{"formula": "ordered Mg₀.₂₅Cd₀.₇₅Se", "sg": "P4̄3m, cubic", "case": "antisite Cd on the Mg sublattice, in the growth regime where the defect forms most readily", "xc": "r²SCAN+rVV10 with HSE06 band edges", "formation energy at the VBM for charge state +2 [eV]": 0.83, "formation energy at the VBM for charge state 0 [eV]": -0.03}
{"formula": "Cu₂CdSnTeSe₃", "sg": "Cm, monoclinic", "case": "Mg replacing Cu, in the growth regime where the defect forms most readily", "xc": "r²SCAN+rVV10 with HSE06 band edges", "formation energy at the VBM for charge state +1 [eV]": 0.17, "formation energy at the VBM for charge state 0 [eV]": 0.76}
{"formula": "Zn₂Si₂SbAs₃", "sg": "C2, monoclinic", "case": "Si vacancy, in the growth regime where the defect forms most readily", "xc": "r²SCAN with HSE06 band edges", "remark": "further charges may be stable", "formation energy at the VBM for charge state -4 [eV]": 6.36}
{"formula": "YWB₄", "sg": "Pbam, orthorhombic", "case": "Si replacing B, 4h position, fractional coordinates 0.21, 0.81, 0.5, optimal growth conditions for forming this defect", "xc": "r²SCAN with HSE06 band edges", "formation energy at the VBM for charge state +1 [eV]": 0.74, "formation energy at the VBM for charge state 0 [eV]": 1.16}
{"formula": "GaAl₂N₃", "sg": "Cc, monoclinic", "case": "interstitial N, in the growth regime where the defect forms most readily", "xc": "r²SCAN with HSE06 band edges", "remark": "further charges may be stable", "formation energy at the VBM for charge state +3 [eV]": 2.85, "formation energy at the VBM for charge state +2 [eV]": 2.98, "formation energy at the VBM for charge state +1 [eV]": 3.53, "formation energy at the VBM for charge state 0 [eV]": 5.82, "formation energy at the VBM for charge state -1 [eV]": 8.80}
{"formula": "K₃VO₃S", "sg": "P2₁/m, monoclinic", "case": "antisite O on the S sublattice, in the growth regime where the defect forms most readily", "xc": "r²SCAN with HSE06 band edges", "formation energy at the VBM for charge state 0 [eV]": 0.24}
{"formula": "La₃Mo₄O₁₆F", "sg": "P1̄, triclinic", "case": "H interstitial, in the growth regime where the defect forms most readily", "xc": "r²SCAN with HSE06 band edges", "formation energy at the VBM for charge state +1 [eV]": -2.47, "formation energy at the VBM for charge state 0 [eV]": 1.35, "formation energy at the VBM for charge state -1 [eV]": 5.72}
{"formula": "B1 yttrium mononitride", "case": "Pm replacing Y, in the growth regime where the defect forms most readily", "xc": "r²SCAN with HSE06 band edges", "formation energy at the VBM for charge state 0 [eV]": 0.16}
{"formula": "wurtzite-stannite Cu₂MgSiS₄", "case": "antisite Mg on the Si sublattice, in the growth regime where the defect forms most readily", "xc": "r²SCAN with HSE06 band edges", "formation energy at the VBM for charge state 0 [eV]": 3.42, "formation energy at the VBM for charge state -1 [eV]": 3.60, "formation energy at the VBM for charge state -2 [eV]": 4.24}
{"formula": "Ba₂Sc₂(B₂O₅)(BO₃)₂", "sg": "C2/c, monoclinic", "case": "K replacing Ba, in the growth regime where the defect forms most readily", "xc": "r²SCAN with HSE06 band edges", "remark": "further charges may be stable", "formation energy at the VBM for charge state 0 [eV]": 1.42, "formation energy at the VBM for charge state -1 [eV]": 2.60}
{"formula": "Cd2SnSiAs4", "sg": "I-4", "case": "C on As's site, in the growth that favours it most", "xc": "r²SCAN+rVV10 with HSE06 band edges", "formation energy at the VBM for charge state 0 [eV]": 3.20, "formation energy at the VBM for charge state -1 [eV]": 3.22}
{"formula": "ordered Mg₀.₅Cd₀.₅Te", "sg": "P3m1, trigonal", "case": "antisite Cd on the Mg sublattice, in the growth regime where the defect forms most readily", "xc": "r²SCAN+rVV10 with HSE06 band edges", "formation energy at the VBM for charge state 0 [eV]": 0.01}